{"compound": "tetragonal MgGa2SiAs4", "space_group": "I-42m, tetragonal", "method": "r²SCAN+rVV10", "mean atomic volume [Å³ per atom]": 22.9}